[PBEsol] La1 Mn12 (I4/mmm) (remark: doubtful): net magnetic moment = 0.23 μB per atom
[PBEsol+SOC] Ba2 Ni1 O6 U1 (Fm-3m): net magnetic moment = 0.20 μB per atom